Computed values

formula  system  theory  remark  QCC C_Q for Zn-67 [MHz]
amorphous InGaZnO<sub>4</sub> with a low mass density of 5.53 g cm⁻³  Zn atom (bonded to 4 O; 3.37 Å from the defect) at interstitial H (charge +1; as a hydroxyl; nearest metals Zn at 2.3 Å, Ga at 2.4 Å, Zn at 2.8 Å, Zn at 2.9 Å and Zn at 3.1 Å)  LAK on r2SCAN geometries  such values missed their lab check; a learned potential made the glass  46.7